Calculated properties

10-µm-thick wurtzite AlGa3N4 drift layer doped at 7×10¹⁵ cm⁻³ / VASP (PBE) / reverse breakdown voltage VBR: 1870 V / log₁₀ of the tunnelling current density Jt at the breakdown voltage: -3.37 A/cm² / electron drift velocity under breakdown conditions: 1.02 10⁷ cm/s
LiAlGeSe4 (001) in I222 / r²SCAN+rVV10 / valence band maximum below the vacuum level: 6.3 eV
Ti2TcCo in Fm-3m / r2SCAN / elongation of the Wulff shape: 1 / Wulff shape flatness: 1 / Wulff-averaged surface energy: 2.82 J m⁻² / energy of formation for a particle 5 nanometres in size: -0.212 eV atom⁻¹ / sphericity (Wulff construction): 0.98
Pd3Tl in Fm-3m / r2SCAN / formation energy from the elements: -0.2 eV atom⁻¹
KBaAs in F-43m / r²SCAN+rVV10 / ρ: 3.58 g/cm³ / formation energy with respect to competing phases: 44 meV atom⁻¹ / energy of cohesion: 3.04 eV atom⁻¹
Pt3CuB (10-10) in P3m1 / r2SCAN / surface energy σ: 1.4 J m⁻²
LiBiCr2O8 in I-4, (112) surface / r²SCAN+rVV10 / ionisation energy I at the semilocal level: 7.72 eV / electron affinity at the semilocal level: 5.75 eV
TiTa3Cu2 in P4mm / r2SCAN / calculated bandgap: 0.0 eV
BaInGeH in P-3m1 / r²SCAN+rVV10 / net magnetization: 0.0 μ_B/atom
MgMnSi in P4/nmm / r2SCAN / maximum atomic magnetic moment μ_max: 3.30 Bohr magnetons / net magnetization: 0.00 T / magnitude of the spin polarization at the Fermi level: 0.0 % / lowest energy among non-FM spin configurations, referenced to FM: -76 meV per magnetic atom
CoBe7Al4 in R-3m, (10-11) surface / RPBE / Cl adsorption energy (RPBE): -1.44 eV / adsorption energy of OH calculated with the RPBE functional: -1.57 eV / E_ads(Cl) − E_ads(OH) (RPBE): 0.14 eV
Heusler Rh2CuSn (111) in Fm-3m / PBE / surface energy σ: 1.8 J m⁻²